- diamond cubic silicon (Fd$\bar{3}$m, cubic), Ta at an interstitial site (Ta$_\text{i}$), q = +2, 3 unpaired spins, without phonon-carrier scattering: r2SCAN + T-matrix and Boltzmann transport (remark: this method missed its lab check on dopants that give free carriers; leaves out scattering by the defect's spin or reorientation) lattice thermal conductivity at 300 K (1e17 defects/cm³) 164 W/(m K), lattice thermal conductivity at 300 K (1e18 defects/cm³) 154 W/(m K), lattice thermal conductivity at 300 K (1e19 defects/cm³) 113 W/(m K), lattice thermal conductivity at 300 K (1e20 defects/cm³) 47.8 W/(m K)
- 4H-silicon carbide, Cr at an interstitial site (Cr$_\text{i}$), 4H polytype, Q = +1 e, 1 unpaired electron(s), no phonon scattering by free carriers, 1×10²⁰ cm⁻³ of the defect, orientation-averaged: HSE06 (partly with r2SCAN force constants) + T-matrix and Boltzmann transport (remark: the same calculation in r2SCAN missed its lab check on dopants that give free carriers; the defect's scattering is probably a little low; leaves out scattering by the defect's spin or reorientation) lattice thermal conductivity at 300 K (with only the defect's force-constant change, as if it had no mass) 347 W/(m K)
- zinc-blende Ge$_{0.5}$Si$_{0.5}$, substitutional W impurity at the Ge site (W$_\text{Ge}$), ordered host, 1×10²⁰ defects per cm³ in charge state -2, excluding free-carrier scattering: HSE06 (partly with r2SCAN force constants) + T-matrix and Boltzmann transport (remark: the same calculation in r2SCAN missed its lab check on dopants that give free carriers; from a small supercell, whose images affect the defect strongly; the real, disordered material conducts heat much less well) lattice thermal conductivity at 300 K (with only the defect's mass change) 51.8 W/(m K), lattice thermal conductivity at 300 K (with only the defect's force-constant change) 69.1 W/(m K)
- monoclinic HfO2 (P21/c), B on Hf's site, charge +3, B relaxed off the site, like an interstitial beside a vacancy, no free-carrier scattering, 1e20 defects/cm³, axes a < b < c: PBEsol (partly with r2SCAN force constants) + T-matrix and Boltzmann transport (remark: the same calculation in r2SCAN missed its lab check on dopants that give free carriers; the defect's scattering is probably a little low; the host's anharmonic force constants fit less well than usual) lattice thermal conductivity at 300 K (along a) 9.32 W/(m K), lattice thermal conductivity at 300 K (along b) 10.2 W/(m K), lattice thermal conductivity at 300 K (perpendicular to a and b) 8.17 W/(m K)
- beta-gallium oxide (C2/m, monoclinic), substitutional Fe impurity at the Ga site (Fe$_\text{Ga}$), octahedral Ga site, charge state +1, 2 unpaired electrons, no free-carrier scattering, 1×10²⁰ cm⁻³, axes b < c < a: HSE06 (partly with r2SCAN force constants) + T-matrix and Boltzmann transport (remark: the same calculation in r2SCAN missed its lab check on dopants that give free carriers; the defect's scattering is probably a little low; leaves out scattering by the defect's spin or reorientation; the change in the bonds probably reaches beyond the atoms calculated) lattice thermal conductivity at 300 K (along a) 11.8 W/(m K), lattice thermal conductivity at 300 K (along b) 18.8 W/(m K), lattice thermal conductivity at 300 K (perpendicular to a and b) 15.8 W/(m K)
- rhombohedral indium gallium zinc oxide (ZnInGaO$_{4}$) (R3m, rhombohedral), substitutional Ta impurity at the In site (Ta$_\text{In}$), ordered host, 1×10²⁰ defects per cm³ in charge state +2, excluding free-carrier scattering: r2SCAN + T-matrix and Boltzmann transport (remark: this method missed its lab check on dopants that give free carriers; the defect's scattering is probably a little low; the real, disordered material conducts heat much less well) lattice thermal conductivity at 300 K (along c) 14.9 W/(m K)
- alpha-Al2O3 (R-3c), interstitial Co, charge +1, 2 unpaired electrons, no free-carrier scattering, 1e20 defects/cm³, averaged over directions: HSE06 (partly with r2SCAN force constants) + T-matrix and Boltzmann transport (remark: the same calculation in r2SCAN missed its lab check on dopants that give free carriers; the defect's scattering is probably a little low; leaves out scattering by the defect's spin or reorientation) lattice thermal conductivity at 300 K (free paths limited by boundaries to 20 nm) 10.5 W/(m K), lattice thermal conductivity at 300 K (free paths limited by boundaries to 100 nm) 16.4 W/(m K), lattice thermal conductivity at 300 K (free paths limited by boundaries to 1000 nm) 23.9 W/(m K)
- bixbyite indium oxide, Ni at an interstitial site (Ni$_\text{i}$), q = +4, without phonon-carrier scattering: r2SCAN + T-matrix and Boltzmann transport (remark: this method missed its lab check on dopants that give free carriers; the defect's scattering is probably a little low) lattice thermal conductivity at 300 K (1e17 defects/cm³) 13.4 W/(m K), lattice thermal conductivity at 300 K (1e18 defects/cm³) 13.3 W/(m K), lattice thermal conductivity at 300 K (1e19 defects/cm³) 12.0 W/(m K), lattice thermal conductivity at 300 K (1e20 defects/cm³) 7.80 W/(m K)
- wurtzite gallium nitride, Fe at an interstitial site (Fe$_\text{i}$), orientation-averaged, defect charge +1, spin moment 3 μ$_{B}$, concentration 1·10²⁰ cm⁻³, neglecting scattering by free electrons and holes: HSE06 (partly with r2SCAN force constants) + T-matrix and Boltzmann transport (remark: the same calculation in r2SCAN missed its lab check on dopants that give free carriers; the defect's scattering is probably a little low; leaves out scattering by the defect's spin or reorientation) lattice thermal conductivity at 300 K (free paths limited by boundaries to 20 nm) 14.9 W/(m K), lattice thermal conductivity at 300 K (free paths limited by boundaries to 100 nm) 30.7 W/(m K), lattice thermal conductivity at 300 K (free paths limited by boundaries to 1000 nm) 59.4 W/(m K)
- zinc-blende GaSb (F-43m), S on Sb's site, charge +1, no free-carrier scattering, 1e20 defects/cm³: PBEsol (partly with r2SCAN force constants) + T-matrix and Boltzmann transport (remark: the same calculation in r2SCAN missed its lab check on dopants that give free carriers; the defect's scattering is probably a little low; the host's gap nearly or wholly closes in this functional) lattice thermal conductivity at 300 K (with only the defect's force-constant change) 24.2 W/(m K)
- cubic diamond (carbon), Ti at a substitutional site (Ti$_\text{C}$), q = -1, 1 unpaired spin, defect density 1e20 cm⁻³, without phonon-carrier scattering: r2SCAN + T-matrix and Boltzmann transport (remark: this method missed its lab check on dopants that give free carriers; leaves out scattering by the defect's spin or reorientation; rough, as its electronic state depends on the k-points) lattice thermal conductivity at 300 K (free paths limited by boundaries to 20 nm) 59.6 W/(m K), lattice thermal conductivity at 300 K (free paths limited by boundaries to 100 nm) 150 W/(m K), lattice thermal conductivity at 300 K (free paths limited by boundaries to 1000 nm) 261 W/(m K)
- zinc-blende indium phosphide (F$\bar{4}$3m, cubic), substitutional B impurity at the P site (B$_\text{P}$), charge q = 0, 2S = 2, n$_{def}$ = 1×10²⁰ cm⁻³: r2SCAN + T-matrix and Boltzmann transport (remark: this method missed its lab check; leaves out scattering by the defect's spin or reorientation; rough, as its electronic state depends on the k-points; sensitive to a small gap between the defect's levels) lattice thermal conductivity at 300 K (free paths limited by boundaries to 20 nm) 3.30 W/(m K), lattice thermal conductivity at 300 K (free paths limited by boundaries to 100 nm) 6.20 W/(m K), lattice thermal conductivity at 300 K (free paths limited by boundaries to 1000 nm) 10.1 W/(m K)